DFT results

Formula & Space group & System & Functional & Surface formation energy [J m⁻²] \\
\hline
Sn$_{2}$GeN$_{4}$ & Fd$\bar{3}$m, No. 227 & (100) facet & r²SCAN+rVV10 & 2.19 \\
Zr$_{9}$Pb$_{2}$C$_{8}$ & R$\bar{3}$m, No. 166 & (0001) facet & r²SCAN+rVV10 & 0.39 \\
AcOsSi & P4/nmm & (001) surface & r2SCAN meta-GGA & 0.37 \\
BaIr$_{4}$B$_{4}$ & P4$_{2}$/n, No. 86 & (100) facet & DFT (PBE) & 1.36 \\
Ba$_{3}$Al$_{2}$Si$_{2}$ & Immm, No. 71 & (001) facet & DFT (PBE) & 0.27 \\
AcTlGe & Imma, No. 74 & (001) facet & r2SCAN meta-GGA & 0.61 \\
ThRu$_{3}$B$_{2}$ & P6/mmm, No. 191 & (11$\bar{2}$1) facet & r2SCAN meta-GGA & 2.08 \\
Lu$_{2}$Os & I4/mcm, No. 140 & (101) facet & DFT (PBE) & 1.36 \\